## Pb3CdS2Se2 (R3m, #160), (11-20) plane strained biaxially by -1.5%
DFT (r2SCAN) results
hole mass (harmonic mean over directions): 0.300 m_e
energy relative to the unstrained cell: 3.364 meV/atom
mean in-plane stress, positive in tension: -1.337 GPa

## Be3Cd3SeTe5 (P3m1, #156)
DFT (PBEsol) results
hole mass (harmonic mean over directions): 0.319 m_e
shear modulus (Hill average): 21.37 GPa
Young's modulus (Hill average): 56.05 GPa
elastic constant C11: 74.39 GPa
elastic constant C12: 32.85 GPa

## C10H10F6IN2P (C2/m, #12), (100) plane strained biaxially by -1%
r2SCAN+D4 results
remark: doubtful
hole mass (harmonic mean over directions): 1.709 m_e

## C24H15BiF6O8S8 (P-1, #2)
r2SCAN+D3(BJ) results
remark: doubtful
hole mass (harmonic mean over directions): 1.970 m_e